Within TPSS, ZrSSe (space group R3m) (remark: doubtful: it includes the strain energy of another functional's geometry) is found to have a formation enthalpy of -1.32 eV per atom. Within DFT (PBEsol), CdSnO3 (cadmium metastannate) (space group #155) is found to have a formation enthalpy of -1.46 eV per atom.